Formula	Space group	System	Theory	Remark	Surface energy σ [J m-2]	measured
TaNbP2	P-6m2	(11-20) surface, 5.0 Å film	r2SCAN meta-GGA	doubtful: it includes the strain energy of another functional's geometry	2.4	-
(110) xenotime-type scandium(III) phosphate surface	-	film 9.4 angstroms in thickness	PET-OMAD-S (machine-learned potential)	-	0.9	-
(11-20) rhombohedral SrBaO2 surface	R-3m	film 3.8 angstroms in thickness	vdW-DF-cx	doubtful: it includes the strain energy of another functional's geometry	0.9	-
(11-20) rhombohedral KO3Br surface	R3m	film 18.1 angstroms in thickness	GGA-PBEsol	doubtful: it includes the strain energy of another functional's geometry	0.2	-
K4ZnP2	R-3m	(11-20) surface, 11.2 Å film	r2SCAN meta-GGA	-	0.3	-
In2PAs	R3m	(11-20) surface, 6.3 Å film	PET-OMAD-S (machine-learned potential)	-	0.6	-
(11-20) rhombohedral magnesium germanium nitride surface	R3m	film 9.6 angstroms in thickness	r2SCAN meta-GGA	-	1.3	-
rock-salt CsCl	Fm-3m	(110) surface, 7.3 Å film	GGA-PBE	doubtful: it includes the strain energy of another functional's geometry	0.2	-
(001) orthorhombic MoW2Si6 surface	C222	film 6.6 angstroms in thickness	AM05	doubtful: it includes the strain energy of another functional's geometry	2.5	-
(110) orthorhombic Ge2N2O surface	Imm2	film 5.9 angstroms in thickness	PET-MAD-S 1.6 (machine-learned potential)	-	1.7	-
(100) tetragonal NiCoFe surface	I4mm	film 6.1 angstroms in thickness	BLYP	doubtful: it includes the strain energy of another functional's geometry	1.9	-
(001) monoclinic SnSiO4 surface	P2_1	film 9.4 angstroms in thickness	GGA-PBE	-	0.3	-
(110) zincblende gallium monophosphide surface	F-43m	film 7.7 angstroms in thickness	PET-OMat-S (machine-learned potential)	-	0.7	surface energy 1.5 J/m² (single crystal, (110) face, indentation bend fracture)
(100) α-ThSi2-type lanthanum disilicide surface	I4_1/amd	film 4.3 angstroms in thickness	PET-OMat-S (machine-learned potential)	-	0.9	-
(100) orthorhombic osmium diantimonide surface	Pnnm	film 14.9 angstroms in thickness	SevenNet-0 (machine-learned potential)	-	1.6	-
(100) ε-SnCu3 surface	Pmmn	film 8.5 angstroms in thickness	PET-OMAD-S (machine-learned potential)	-	1.0	-
(11-20) rhombohedral lithium metaniobate surface	R3c	film 7.8 angstroms in thickness	GGA-PBE	-	1.0	-
(11-20) rhombohedral MoLiC2 surface	R-3m	film 7.7 angstroms in thickness	r2SCAN meta-GGA	doubtful	0.6	-
(11-20) rhombohedral Al2Ga3P5 surface	R3m	film 5.8 angstroms in thickness	WC	doubtful: it includes the strain energy of another functional's geometry	1.0	-
(101) ThCr2Si2-type Co2LaP2 surface	-	film 3.5 angstroms in thickness	r2SCAN meta-GGA	doubtful: it includes the strain energy of another functional's geometry	1.4	-
(001) orthorhombic Mo2WSi6 surface	C222	film 13.2 angstroms in thickness	r2SCAN meta-GGA	-	2.1	-
(100) tetragonal yttrium oxide fluoride surface	-	film 5.7 angstroms in thickness	r2SCAN meta-GGA	-	1.3	-
(010) orthorhombic Mo3W surface	Cmmm	film 6.7 angstroms in thickness	GGA-PBEsol	-	3.3	-
(100) tetragonal InSc2YN4 surface	I4/mmm	film 11.6 angstroms in thickness	PET-OMAD-S (machine-learned potential)	-	1.0	-
(001) tetragonal sodium orthothiostannate surface	P-42_1c	film 10.4 angstroms in thickness	DFT-LDA	doubtful: it includes the strain energy of another functional's geometry	0.5	-
(110) tetragonal ZnBa3P2S surface	P4/mmm	film 13.2 angstroms in thickness	SevenNet-0 (machine-learned potential)	-	0.3	-
Ge2STe	Cm	(010) surface, 12.1 Å film	r2SCAN meta-GGA	doubtful: it includes the strain energy of another functional's geometry	0.3	-
(100) t-zirconium(IV) oxide surface	-	film 5.4 angstroms in thickness	r2SCAN meta-GGA	-	1.9	ZrO2 (tetragonal, P42/nmc): mean surface energy 0.9 J/m² (powder, nanostructure, surface enthalpy, nanocrystalline, area from XRD crystallite size, oxide melt solution calorimetry)
(001) monoclinic copper diphosphide surface	P2_1/c	film 6.8 angstroms in thickness	GGA-PBEsol	-	1.4	-
(100) tetragonal tungsten silicide surface	-	film 6.5 angstroms in thickness	PET-OMAD-S (machine-learned potential)	-	2.8	-
In5P3As2	R3m	(11-20) surface, 6.4 Å film	PET-MAD-S 1.6 (machine-learned potential)	-	0.7	-
valentinite (antimony sesquioxide)	-	(001)-oriented surface, film 5.4 angstroms in thickness	GGA-PBE	doubtful: it includes the strain energy of another functional's geometry	0.8	-